Calculated properties

Compound  Space group  System  Method  Remark  Binding energy of interstitial S to the vacancy (positive if they attract, without zero-point energy) [eV]  Binding energy of interstitial S to the vacancy (positive if they attract, with zero-point energy from r2SCAN) [eV]
WC  P-6m2  S trapped at a vacancy of W, S next to 2 C  RPBE on rescaled r2SCAN geometries  not checked against measurements  5.28  5.32